Computed values

| formula | symmetry | theory | interband ε2 (3 eV) | interband ε2 (5 eV) |
|---|---|---|---|---|
| La3Au4Al2 | C2/m | r2SCAN | 7.6 | 8.3 |